First-principles data

We ran one-shot HSE06 on r2SCAN+rVV10 orbitals and geometries on a freestanding (001)-oriented monoclinic HfO₂ (P21/c) thin film with a thickness of 6 cation layers (2×1 cell, bare, doped with 2 Sc for Hf and 1 O vacancy per 53 Å² cell, dopants in the middle layers) (remark: not checked against measurements) and found that its solution energy (taking up bixbyite Sc2O3 and giving off monoclinic HfO2) is 0.760 eV per Sc.
We ran one-shot HSE06 on r2SCAN+rVV10 orbitals and geometries on an isolated TiO₂(101) slab of 6 cation layers cleaved from bulk anatase (I41/amd) (2×1 cell, bare, doped with 2 Sc for Ti and 1 O vacancy per 39 Å² cell, dopants in the second cation layer) (remark: not checked against measurements) and found that its solution energy (taking up bixbyite Sc2O3 and giving off rutile TiO2) is 0.922 eV per Sc.
When a freestanding (110)-oriented rutile GeO₂ (P42/mnm) film 6 cation layers thick (2×1 cell, bare, doped with 2 Sc for Ge and 1 O vacancy per 36 Å² cell, dopants in the middle layers) is calculated with PBEsol on r2SCAN+rVV10 geometries (remark: not checked against measurements), the solution energy (taking up bixbyite Sc2O3 and giving off rutile GeO2) is 1.438 eV per Sc and the magnitude of the change on doping in the vacuum-level step is 0.66 eV.
We ran PBEsol on r2SCAN+rVV10 geometries on a free-standing wurtzite (P6_3mc) AlN(10-10) slab with 6 cation layers (3×2 cell, bare, doped with 1 Sc for Al per 92 Å² cell, dopants in the middle layers) (remark: not checked against measurements) and found that its solution energy (taking up rock-salt ScN and giving off wurtzite AlN) is 1.248 eV per Sc and its magnitude of the change on doping in the vacuum-level step is 0.04 eV.